Calculated properties

Cs2RbAsF6 (space group #225); PBEsol; volume 20.7 Å³/atom